First-principles data

FeNi2 in C2/m was studied in DFT (r2SCAN), where its mean Bader charge (Fe) equals 0.44 e and its mean Bader charge (Ni) equals -0.22 e. MoTi8Sb2 in Immm was studied in DFT (r2SCAN), where its mean Bader basin volume (Ti) equals 13.7 Å³, its mean Bader basin volume (Mo) equals 26.9 Å³ and its mean Bader basin volume (Sb) equals 30.3 Å³. Na3H5Se4O16 in P-1 was studied in DFT (r2SCAN), where its electron mass (at 25° from [111]) equals 0.60 m_e, its electron mass (at 14° from a) equals 0.67 m_e and its electron mass (at 7° from [01−1]) equals 0.70 m_e. AlMgCa14 in Amm2 was studied in DFT (r2SCAN), where its field gradient Vzz (Mg) equals 0.95 ×10²¹ V/m², its field gradient's asymmetry (Mg) equals 0.02, its quadrupole coupling size (Mg) equals 4.56 MHz, its highest NQR line (Mg) equals 1.37 MHz, its field gradient Vzz (Al) equals 1.26 ×10²¹ V/m² and its field gradient's asymmetry (Al) equals 0.17. Co2Ni6Cu3 in R-3m was studied in DFT (r2SCAN), where its energy of formation equals 0.02 eV per atom. Within DFT (r2SCAN), Pd3Sc2Ca in P4/mmm is found to have an elastic constant (C11) of 128 GPa, an elastic constant (C12) of 73.9 GPa, an elastic constant (C13) of 63.8 GPa, an elastic constant (C33) of 132 GPa, an elastic constant (C44) of 31.3 GPa and an elastic constant (C66) of 37.4 GPa. Within r2SCAN+rVV10, Cs2Br3Cl6 in C2/c is found to have a magnetisation of 0.032 T. Within DFT (r2SCAN), RuZr3B7 in Cmcm is found to have a states at the Fermi level per eV per atom of its element (Zr 4d) of 0.56, a states at the Fermi level per eV per atom of its element (Ru 4d) of 0.88 and a states at the Fermi level per eV per atom of its element (B 2p) of 0.11. NpSc2Li2S6 in C2/m was studied in DFT (r2SCAN), where its volume equals 20.8 Å³ per atom. ordered TiNiIrGa0.5Al0.5 in P-4m2 was studied in DFT (r2SCAN), where its electrons per atom (filled shells, Ga 4s) equals 1.2, its band centre from the Fermi level (filled shells, Ga 4s) equals -7.91 eV, its electrons per atom (filled shells, Ga 4p) equals 2.6, its band centre from the Fermi level (filled shells, Ga 4p) equals -4.13 eV, its electrons per atom (filled shells, Al 3p) equals 2.5 and its band centre from the Fermi level (filled shells, Al 3p) equals -4.10 eV. Ga4GeS4 in Pa-3 was studied in DFT (r2SCAN), where its electrons per atom (filled shells, Ga 4s) equals 1.0, its band centre from the valence band top (filled shells, Ga 4s) equals -6.40 eV, its electrons per atom (filled shells, Ga 4p) equals 1.7, its electrons per atom (filled shells, Ge 4s) equals 1.2, its band centre from the valence band top (filled shells, Ge 4s) equals -7.96 eV and its electrons per atom (filled shells, Ge 4p) equals 2.9. Within DFT (r2SCAN), AuCoZr4 in P4/mmm is found to have a mean Bader basin volume (Zr) of 18.6 Å³, a mean Bader basin volume (Co) of 19.8 Å³ and a mean Bader basin volume (Au) of 25.2 Å³. Within r2SCAN+rVV10, TlKBr4 in Pnna is found to have a bulk modulus of 14 GPa. ordered CaAs0.5P0.5 in R3m was studied in r2SCAN+rVV10 shifted to the HSE06 gap, where its refractive index at 589 nm (across c) equals 2.76 and its refractive index at 589 nm (along c) equals 4.48. TiV2Rh in F-43m was studied in DFT (r2SCAN), where its Curie temperature equals 725 K, its mean field temperature equals 962 K, its Curie Weiss temperature equals -374 K and its magnon bandwidth equals 506 meV. In2Hf2C in R-3m was studied in DFT (r2SCAN), where its electrons per atom (filled shells, C 2p) equals 3.3 and its band centre from the Fermi level (filled shells, C 2p) equals -3.72 eV.